Computed values

crystal	space group	system	functional	remark	result	measured
CdI4Sn	C2/m	-	LDA	doubtful: it includes the strain energy of another functional's geometry	formation enthalpy -0.84 eV per atom	-
C54 TiGe2	Fddd	(001) surface, 8.7 Å film	r²SCAN	-	mean distance to the closest neighbouring atom 2.612 Å; film thickness (nucleus to nucleus) 6.822 Å; minimum distance between any two atoms 2.562 Å	-
fluorite-type CoSi2	Fm-3m	-	PBEsol	-	cell length a 5.312 Å	a = 5.36 Å (fluorite, 298 K)
Co2NiSi6	P-3m1	neutral antisite Co on the Si sublattice (CoSi) (next to 4 Co), 36-atom supercell, elemental reference states	SevenNet-0 (machine-learned potential)	-	formation enthalpy -0.49 eV	-